{"formula": "otherwise H-covered Ge(001)-2×1", "case": "reaction Si2Cl6(g) → Si2Cl5* + Cl* (dissociative adsorption) at the two atoms of one dimer (bare Ge and bare Ge), 2.56 nm² cell", "xc": "r2SCAN+rVV10", "d(Si–Ge) at the TS (bond formed) [Å]": 2.88, "d(Cl–Ge) at the TS (bond formed) [Å]": 4.41, "transition-state interatomic distance of the Si–Cl bond broken in the reaction [Å]": 2.08, "lower bound on the size of the imaginary frequency along the reaction coordinate at the TS [cm⁻¹]": 51}